Simulation summary

Zn4B6O13 [I-43m, no. 217] by r2SCAN+rVV10 => density 4.30 g/cm3, energy relative to competing phases -50 meV atom⁻¹, atomization energy per atom 5.90 eV/atom
α-europium molybdate by DFT (r2SCAN) => density 5.50 g/cm3, energy relative to competing phases -22 meV atom⁻¹, atomization energy per atom 5.77 eV/atom
HgCd3Se8 [R-3, no. 148] by G0W0 from r2SCAN (with r2SCAN's spin-orbit coupling added) => calculated minimum direct band gap (G0W0+SOC) 1.34 eV, calculated minimum direct gap minus fundamental gap from G0W0 with spin-orbit coupling 0.23 eV
LiAg5Br6 [P3m1, no. 156] by HSE06 with spin-orbit coupling => minimum direct gap minus fundamental gap from HSE06 with spin-orbit coupling 0.00 eV, Eg(HSE06) − Eg(HSE06+SOC) 0.05 eV
WRu2Os [Pmmn, no. 59] by DFT (r2SCAN) => shear modulus 189 GPa, Young modulus 482 GPa
CdZn19Sn20N40 [P-4, no. 81] by hybrid DFT (HSE06) => mean atomic volume 14 Å3/atom
V4Mo3Tc [Pmmm], (100) surface by DFT (r2SCAN) => E_surf 3.0 J/m²
TiNb3Re2B4 [Cmcm], (111) surface by DFT (r2SCAN) => E_surf 3.2 J/m²